| compound | space group | system | theory | remark | result |
|---|---|---|---|---|---|
| Pt1 S1 Se1 | P3m1, trigonal | - | HSE06 + SOC | - | intrinsic S_aa(300 K) -644 μV K⁻¹; intrinsic S_aa(600 K) -330 μV K⁻¹; intrinsic S_aa(900 K) -216 μV K⁻¹; intrinsic Seebeck coefficient along the c axis at 300 K -5 μV K⁻¹; intrinsic Seebeck coefficient along the c axis at 600 K -53 μV K⁻¹; intrinsic Seebeck coefficient along the c axis at 900 K -69 μV K⁻¹ |
| Mo1 N2 Zn1 | P6₃/mmc, hexagonal | electrons in the conduction band | HSE06 + SOC | - | S (300 K, doping 1e+18 cm⁻³) -563 μV K⁻¹; S (300 K, doping 1e+19 cm⁻³) -366 μV K⁻¹; S (300 K, doping 1e+20 cm⁻³) -178 μV K⁻¹; S (300 K, doping 1e+21 cm⁻³) -53 μV K⁻¹ |
| F4 Mg1 Mn1 | P2₁/c, monoclinic | - | r2SCAN+U | without LO-TO splitting | highest phonon wavenumber at q = 0 (without LO–TO splitting) 496 cm^-1 |
| O2 S1 Sm2 | P-3m1, trigonal | - | r2SCAN | - | √⟨u²⟩ per Cartesian component for Sm at 0 K 0.031 Å; √⟨u²⟩ per Cartesian component for O at 0 K 0.054 Å; √⟨u²⟩ per Cartesian component for S at 0 K 0.049 Å |
| Cu1 S2 Sc1 | P3m1, trigonal | - | r2SCAN | - | √⟨u²⟩ per Cartesian component for Cu at 298 K 0.111 Å; √⟨u²⟩ per Cartesian component for Sc at 298 K 0.088 Å; √⟨u²⟩ per Cartesian component for S at 298 K 0.083 Å |
| γ-Li₃PS₄ | - | - | r2SCAN | - | root-mean-square displacement of lithium atoms along a at 298 K 0.156 Å; rms displacement of Li along the b axis at 298 K 0.156 Å; u_rms,∥c(Li, 298 K) 0.162 Å; root-mean-square displacement of phosphorus atoms along a at 298 K 0.108 Å; rms displacement of P along the b axis at 298 K 0.105 Å; u_rms,∥c(P, 298 K) 0.107 Å |
| Cs2 F6 Fe1 Tl1 | Fm-3m, cubic | - | r2SCAN+U | - | magnetic moment 0.00 μ_B/atom |
| I1 O1 Tm1 | P4/nmm, tetragonal | at T = 300 K | r2SCAN+rVV10 | - | median mean free path of heat carriers 13 nm; median v_g of heat-carrying phonons 2.2 km/s; median τ of heat-carrying phonons 6.3 ps |